DFT results

HSE gives an In vacancy with added H near the interface of amorphous HfO2 on amorphous In2O3 (3.0 Å into the amorphous In2O3 from interface 1) (remark: one site in one model; a metastable level; the glass itself may hold the carrier; includes a wider rearrangement of the stack; a broken-symmetry spin state; its depth differs with its charge; this method missed its lab check) a (+4/+3) charge transition level above the VBM of amorphous In₂O₃ of 1.40 eV and a (+3/+2) charge transition level above the VBM of amorphous In₂O₃ of 0.93 eV.